First-principles data

- Ag<sub>2</sub>KSbSe<sub>4</sub> (I-42m, No. 121): BEEF-vdW density of states N(E) averaged over approximately E<sub>F</sub> ± 0.2 eV 0.024 states/eV per atom
- Sn<sub>6</sub>SiC (P3m1, No. 156), +0.75% biaxial strain in the (0001) plane: GGA-PBEsol density of states N(E) averaged over approximately E<sub>F</sub> ± 0.2 eV 0.311 states/eV per atom, strain energy per atom 0.926 meV per atom, average in-plane stress (tensile positive) 0.697 GPa
- Cu<sub>2</sub>C (Fm-3m, No. 225): GGA-PBEsol density of states N(E) averaged over approximately E<sub>F</sub> ± 0.2 eV 0.497 states/eV per atom, Fermi-surface average of v<sub>F</sub> 6.740 10⁵ m/s, modulus of rigidity (Hill average) 74.41 GPa, E<sub>Hill</sub> 199.2 GPa, elastic constant C<sub>11</sub> 376.5 GPa, elastic constant C<sub>12</sub> 120.7 GPa
- B<sub>5</sub>N<sub>3</sub>Sb<sub>2</sub> (Imm2, No. 44): DFT-LDA density of states N(E) averaged over approximately E<sub>F</sub> ± 0.2 eV 0.151 states/eV per atom
- TaNb<sub>2</sub>HfC<sub>4</sub> (P2/m, No. 10): TM density of states N(E) averaged over approximately E<sub>F</sub> ± 0.2 eV 0.334 states/eV per atom
- NbTaZr<sub>2</sub>Ge<sub>2</sub> (Immm, No. 71): HISS density of states N(E) averaged over approximately E<sub>F</sub> ± 0.2 eV 0.322 states/eV per atom, modulus of rigidity (Hill average) 85.44 GPa, E<sub>Hill</sub> 219.2 GPa, Hill-averaged Poisson ratio 0.283, polycrystalline longitudinal sound velocity 5.586 km/s, shear sound speed (polycrystalline) 3.074 km/s
- PbTi<sub>3</sub>B (Pm-3m, No. 221): HSE density of states N(E) averaged over approximately E<sub>F</sub> ± 0.2 eV 0.535 states/eV per atom, modulus of rigidity (Hill average) 86.48 GPa, E<sub>Hill</sub> 215.0 GPa, elastic constant C<sub>11</sub> 296.8 GPa, elastic constant C<sub>12</sub> 61.04 GPa, elastic constant C<sub>44</sub> 70.15 GPa
- Al<sub>3</sub>CuLa<sub>2</sub> (Cm, No. 8): HSE density of states N(E) averaged over approximately E<sub>F</sub> ± 0.2 eV 0.336 states/eV per atom, modulus of rigidity (Hill average) 44.43 GPa, E<sub>Hill</sub> 106.8 GPa, Hill-averaged Poisson ratio 0.202, polycrystalline longitudinal sound velocity 4.832 km/s, shear sound speed (polycrystalline) 2.952 km/s
- Ir<sub>2</sub>CaSiGe (I4mm, No. 107), +2% biaxial strain in the (100) plane: HSE density of states N(E) averaged over approximately E<sub>F</sub> ± 0.2 eV 0.210 states/eV per atom, strain energy per atom 11.08 meV per atom, average in-plane stress (tensile positive) 4.982 GPa
- Ba3PtN (Pm-3m): HISS density of states N(E) averaged over approximately E<sub>F</sub> ± 0.2 eV 0.420 states/eV per atom
- PdSr<sub>3</sub>Ba<sub>2</sub> (Immm, No. 71), -2.4% biaxial strain in the (001) plane: HSE density of states N(E) averaged over approximately E<sub>F</sub> ± 0.2 eV 0.764 states/eV per atom, strain energy per atom 5.941 meV per atom, average in-plane stress (tensile positive) -0.781 GPa
- ScHfN2 (R-3m): HSE density of states N(E) averaged over approximately E<sub>F</sub> ± 0.2 eV 0.191 states/eV per atom, Fermi-surface average of v<sub>F</sub> 9.842 10⁵ m/s
- V6PtZn (Pm-3): HSE density of states N(E) averaged over approximately E<sub>F</sub> ± 0.2 eV 0.777 states/eV per atom
- Ga<sub>4</sub>NP<sub>2</sub>Sb (P3m1, No. 156): MN12-L density of states N(E) averaged over approximately E<sub>F</sub> ± 0.2 eV 0.102 states/eV per atom
- ordered Mg<sub>3</sub>Al<sub>0.5</sub>In<sub>0.5</sub> (P4/mmm, No. 123): GGA-PBEsol density of states N(E) averaged over approximately E<sub>F</sub> ± 0.2 eV 0.425 states/eV per atom
- hexagonal SnNi<sub>3</sub>, +1.6% biaxial strain in the (0001) plane, other dimensions held: vdW-DF3-opt1 density of states N(E) averaged over approximately E<sub>F</sub> ± 0.2 eV 0.627 states/eV per atom, strain energy per atom 7.493 meV per atom, average in-plane stress (tensile positive) 6.084 GPa